First-principles data

ZnCdMg4S6 [P2/m] was studied in DFT-PBEsol, where its mean distance from the S site to its 6 nearest neighbours equals 2.600 Å. SnCa2GeS4 [P2/m] was studied in DFT-HSE06, where its mean distance from the S site to its 6 nearest neighbours equals 2.847 Å.